First-principles data

RPBE//rev-vdW-DF2 predicts that the reaction HN(CH3)2* → N(CH3)2* + H* on Si-terminated ZrSi2(021) (axes c < a < b) (remark: not checked against measurements) has a reaction energy (each species adsorbed separately) of -0.74 eV. rev-vdW-DF2 predicts that the surface reaction CHCCHCCH_ads → CHCCHCC_ads + H_ads on single-crystal Ru(0001) (remark: not checked against measurements) has a reaction energy (each species adsorbed separately) of 0.07 eV.